Simulation summary

When VNi3 (I4/mmm) (on the lattice of VPd3) is calculated with r2SCAN meta-GGA (remark: doubtful), the net magnetization is 0.20 μ_B/atom. When BaSrHfTiO6 (Pmmm) is calculated with AM05+U (remark: doubtful), the hole eff. mass (directional harmonic avg.) is 1.195 m0. We ran MACE-MPA-0 (machine-learned potential) on Na4ReN2S (P4/mmm) and found that its volume per atom is 17.8 A^3/atom. When AlCu (R-3m) (+1.2% uniaxial strain along [0001]) is calculated with EAM (force field), the strain-induced change in total energy is 1.179 meV/atom and the axial stress under uniaxial loading (tensile positive) is 2.410 GPa. When In3BP4 (P-43m) is calculated with GFN1-xTB (tight binding), the volume per atom is 22.4 A^3/atom. We ran GGA-PBEsol on Ag2Ni3SbO8 (R-3m) (at 4 GPa) and found that its volumetric strain is -2.462 %. We ran optB88-vdW on rock-salt LaAs (+1% uniaxial strain along [110]) and found that its calculated E_g is 0.00 eV. We ran GGA-PBE on Ru2NiAl3 (Cmmm) (-0.75% biaxial strain in the (001) plane) (remark: doubtful: the average over energy may be far from the value at the Fermi level itself, and can even change the other way) and found that its density of states N(E) averaged over approximately E_F ± 0.2 eV is 0.243 states/eV per atom. We ran PET-OMat-S (machine-learned potential) on ZnMnSSe (R3m) and found that its elastic stiffness c44 is 22.65 GPa, its maximum phonon frequency at Γ (simulation cell) is 233.9 cm⁻¹, its Hill-averaged Poisson ratio is 0.337, its polycrystalline longitudinal sound velocity is 4.426 km/s, its transverse sound velocity v_t of the polycrystalline aggregate is 2.194 km/s and its elastic Debye temperature θ_D is 277.8 K. We ran r2SCAN meta-GGA on ScIn2GaO6 (R3) (remark: without LO-TO splitting) and found that its ω_max(Γ) is 651 cm⁻¹. When ZrSnS2Se2 (Cm) (-1.2% biaxial strain in the (100) plane) is calculated with PBE+D3(BJ), the volume per atom is 23.5 A^3/atom. We ran PW91 on Mg2SSe (R3m) and found that its volume per atom is 24.9 A^3/atom.